Q: What does HSE06 on r2SCAN geometries give for an ordered alloy with P substituting for 1 of 8 As atoms in gallium(III) arsenide (F4̄3m) (F4̄3m Ga₈As₇P cell, zero net charge, (111)[112̄] shear deformation with all other strains free to relax) (remark: not checked against measurements; a rough estimate, from a coarse k-mesh; earlier instabilities weren't tested)?
A: The ideal shear strength τ_max (estimated at the strain where the r2SCAN stress peaks) is 6.43 GPa.

Q: What does DFT (PBEsol) give for an ordered alloy with B substituting for 1 of 2 Al atoms in aluminium nitride (P6₃mc) (wurtzite-derived AlBN₂ supercell, neutral, Cm, B in whole (0001) planes, under (101̄0)[1̄21̄0] shear, other stress components fully relaxed) (remark: not checked against measurements; the cell distorts with no load, and only one orientation of that was followed; B has broken a bond, so the cell is no longer wurtzite; earlier instabilities weren't tested)?
A: The τ_ideal (true shear stress, first peak) is 6.19 GPa, the shear strain (engineering) at peak stress is 14 % and the relative change in theoretical shear strength compared with the undoped material is -63.1 %.

Task: estimate the r2SCAN meta-GGA result for zirconium monocarbide (Fm3̄m) (shear plane (111), shear direction [112̄], remaining stresses zero) (remark: this method missed its lab check; in r2SCAN an instability sets in before the peak).
Answer: τ_ideal (true shear stress, first peak) 49.9 GPa and ideal-strength-to-shear-modulus ratio 0.286